Simulation summary

With RPBE//r2SCAN+rVV10, we obtain for the ligand transfer F* + AlCl(CH3)2 → CH3* + AlFCl(CH3), which hands CH3 to a top Al atom (originally bonded to 5 F) on surface site with coordination number 5 on α-AlF3(01-12) (1.92 nm² supercell) (remark: r2SCAN+rVV10 missed its lab check on barriers; a higher saddle may lie on the way; a lower path may exist; a more strongly bound state lies off this path; the saddle may be that of another motion) a highest overall barrier between any state and a later state, with the desorption step counted of 1.93 eV.

Calculations on bulkward diffusion of N at C54-phase TiSi2(131) (Si/Ti termination) (axes a < b < c, the most weakly bound atom of an adsorbed layer of 9.5 N atoms/nm² (7 per cell), with the others left on the surface, from its most stable site up to 2.15 Å deep to that 2.15 to 4.3 Å deep) with RPBE on rescaled rev-vdW-DF2 geometries (remark: not checked against measurements; the layer reconstructs the surface, and other reconstructions may be lower) yield an E_a (overall, without ZPE) of 1.98 eV.

With r2SCAN+rVV10, we obtain for the ligand transfer F* + GaCl3 → Cl* + GaFCl2, which hands Cl to a top Al atom (originally bonded to 3 O and 3 F) on F-terminated α-Al2O3(0001) (15.3 F/nm²) (1.37 nm² supercell) (remark: this method missed its lab check on barriers; a surface atom is also pulled from its site; the product has a lower form) a highest overall barrier between any state and a later state, with the desorption step counted of 3.60 eV.

With RPBE on rescaled rev-vdW-DF2 geometries, we obtain for outward migration of H at the FM Co(0001) surface (H coverage 14.7 nm⁻² (7 per cell), least strongly bound atom, lowest-energy site at depth 2.15–4.3 Å → lowest-energy subsurface site at depth ≤ 2.15 Å, others stay on the surface) (remark: not checked against measurements) an E_a (overall, without ZPE) of 0.59 eV.

With rev-vdW-DF2, we obtain for N diffusing outward at the Ru(10-11) surface (subsurface (up to 2.15 Å deep) → surface, most stable site of each, for the weakest-bound N at 4.5 atoms/nm² (3/cell), others still adsorbed) (remark: not checked against measurements) an E_a (overall, without ZPE) of 0.01 eV, a ZPE correction to the activation energy of -0.01 eV and a frequency factor at 300 °C of 5.8e+12 s⁻¹.

Calculations on the ligand transfer Cl* + Sn(acac)2 → acac* + SnCl(acac), which hands acac to a top Cu atom (originally bonded to 3 Cl) on CuCl(110) (1.60 nm² cell) with RPBE//r2SCAN+rVV10 (remark: r2SCAN+rVV10 missed its lab check on barriers; a higher saddle may lie on the way; a lower path may exist; the product has a lower form; the saddle may be that of another motion; the whole slab distorted, so it may not be the real surface) yield a highest overall barrier between any state and a later state, with the desorption step counted of 1.58 eV.

Calculations on the etch step (*Si)2(*SiH)SiH + OH(g) → (*Si)2(*SiH)Si• + H2O(g) (OH• taking H) on (2×1) Si(100) with one hydrogen atom chemisorbed on each atom of the surface dimers (cell area 1.18 nm²) with HSE06-D3(BJ)//r2SCAN+rVV10 (remark: this method missed its lab check on barriers; no saddle was found; semilocal DFT tends to lower or remove radicals' barriers) yield a maximum energy increase from any state to any later state along the reaction path, counting desorption of 0.24 eV.

Calculations on the etch step *PdCl + *Cl → PdCl2(g) (the Pd is an adatom, and takes Cl from the terrace) on Pd(111) whose terrace holds 3.8 Cl atoms per nm² (1.05 nm² supercell) with r2SCAN+rVV10 (remark: not checked against measurements; r2SCAN+rVV10's magnetism here may be an artefact; the open-shell product is less sure; the saddle may be that of another motion) yield a highest overall barrier between any state and a later state, with the desorption step counted of 3.98 eV.